| crystal | space group | theory | result |
|---|---|---|---|
| GeSn2N4 | No. 122 | GGA-PBEsol | density 6.808 g/cm³; mean distance to the nearest neighbour 1.924 Å; lattice constant a 7.266 Å; mean distance from Sn to its 4 nearest neighbours 2.108 Å |
| AgAuY2O4 | No. 187 | GGA-PBEsol | lattice constant a 3.512 Å; lattice constant c 12.10 Å |